formula & space group & case & method & remark & result \\
\hline
Ca$_{4}$ZnCu$_{5}$Al$_{2}$ & Amm2 & - & r²SCAN+D3(BJ) & doubtful: it includes the strain energy of another functional's geometry & ΔH$_{f}$ -0.20 eV per atom \\
CsRbNaAs & P63mc & at 2 GPa & HSE & - & dilatation ΔV/V -12.39 % \\
Pb$_{6}$CdSnSe$_{8}$ & P2/m & -1.5% uniaxial strain along [100] & HSE & - & maximum first-shell Se–neighbour separation r$_{max}$ 3.160 angstrom; average lateral strain 0.484 % \\
Ag$_{4}$SiGeS$_{6}$ & P1 & - & LDA & - & calculated minimum vertical band gap 0.708 eV \\
Zr$_{6}$RuCd$_{2}$ & P$\bar{6}$2m & - & GGA-PBEsol & - & volume per atom 20.8 Å³/atom \\
Ga3Al5PAs7 & R3m & at 3 GPa & PBEsol+D3 & - & electron effective mass 0.33 m₀ \\
CoPSe & P2$_{1}$/c & +2.4% biaxial strain in the (100) plane, other dimensions held & PET-OMat-S (machine-learned potential) & - & ΔE vs. the undeformed cell 18.18 meV/atom; ⟨σ$_{∥}$⟩ (tension positive) 7.503 GPa \\
InAu2Sb & P-1 & - & HSE & - & DOS within ~0.4 eV of E$_{F}$ 0.328 states/eV per atom \\
WCu$_{3}$ & Immm & - & EAM (force field) & - & Voigt–Reuss–Hill shear modulus 40.45 GPa; E$_{Hill}$ 111.3 GPa; ν$_{H}$ 0.376; aggregate compressional wave velocity V$_{P}$ 4.175 km/s; polycrystalline shear wave velocity 1.861 km/s; Θ$_{D}$ (elastic) 263.8 K \\
MgCdScN & R3m & - & r²SCAN & - & ΔH$_{f}$ -0.23 eV per atom \\
1T-VSe$_{2}$ & - & - & AM05+SOC & - & net spin moment 0.22 Bohr magnetons per atom \\
NaAu$_{3}$MnTe$_{4}$ & P$\bar{4}$3m & - & HSE & - & near-E$_{F}$ spin polarization 42.30 %; largest atomic spin magnetic moment 4.255 μB \\
Ti8CoPd3 & P4/mmm & +2% biaxial strain in the (110) plane & GGA-PBEsol & - & calculated energy gap 0.00 eV \\
FePO$_{4}$ & C2 & - & LC-ωPBE & - & net spin moment 0.00 Bohr magnetons per atom \\
CuNbO$_{3}$ & R$\bar{3}$ & - & G0W0+BSE & - & ground-state direct-exciton binding energy 0.287 eV; lowest bright exciton energy 2.067 eV; absorption edge at α = 10 μm⁻¹ 1.962 eV \\
InGa3AsBi3 & Amm2 & - & PET-OMat-S (machine-learned potential) & - & frequency of the lowest Γ-point optical mode (negative values denote imaginary frequencies) 21.61 cm^-1 \\
TaV$_{3}$O$_{8}$ & R$\bar{3}$ & on the lattice of TaIr3O8 & r²SCAN & - & ⟨d$_{NN}$⟩ 2.003 angstrom; average of the 6 shortest interatomic distances from the V site 2.010 angstrom \\
ordered SrS$_{0.2}$Se$_{0.8}$ & Immm & - & r²SCAN & - & hole effective mass (harmonic mean over directions) 0.487 m₀ \\
LaYCo$_{2}$CSi$_{2}$ & Cm & - & r²SCAN & - & ΔH$_{f}$ -0.62 eV per atom \\
Rb$_{2}$KCu$_{3}$Sb$_{2}$ & R$\bar{3}$m & - & r²SCAN & - & ρ 4.363 g/cm3; ⟨d$_{NN}$⟩ 2.976 angstrom; unit-cell edge length a 6.240 angstrom; lattice constant c 21.81 angstrom; average of the 2 shortest interatomic distances from the Cu site 2.516 angstrom \\
C16H15 & P-1 & at 2 GPa & rVV10 & - & calculated energy gap 1.18 eV \\
C$_{9}$H$_{10}$P$_{2}$ & P2$_{1}$ & - & rVV10 & - & volume per atom 10.9 Å³/atom \\
TaWMo3 & Cm & -3.6% biaxial strain in the (001) plane & r²SCAN & - & DOS within ~0.2 eV of E$_{F}$ 0.444 states/eV per atom; ΔE vs. the undeformed cell 52.77 meV/atom; ⟨σ$_{∥}$⟩ (tension positive) -14.33 GPa \\
TiOF & P4$_{1}$2$_{1}$2 & - & OFR2 & - & DOS within ~0.4 eV of E$_{F}$ 0.532 states/eV per atom; near-E$_{F}$ spin polarization 92.30 %; largest atomic spin magnetic moment 0.908 μB \\